DFT results

crystal, system, theory, remark, result
C6* (chain) → 2 CCC* on Ir(111), chain-C6: a chain of bare carbon atoms, harmonic transition-state theory on r2SCAN+rVV10//rev-vdW-DF2, the same calculation in rev-vdW-DF2 missed its lab check on barriers, "log10 of the forward rate constant in s⁻¹ (200 °C) -7.9; log10 of the forward rate constant in s⁻¹ (300 °C) -4.2; log10 of the forward rate constant in s⁻¹ (400 °C) -1.7; log10 of the backward rate constant in s⁻¹ (300 °C, per site at unit coverages) 0.2"
CCCHCC* dissociation into CHCC* and C2* on the Al-terminated θ-CuAl2(001) surface, -, harmonic transition-state theory on rev-vdW-DF2, this method missed its lab check on barriers, log10 of the forward rate constant in s⁻¹ (200 °C) 4.8; log10 of the forward rate constant in s⁻¹ (300 °C) 6.0; log10 of the forward rate constant in s⁻¹ (400 °C) 7.0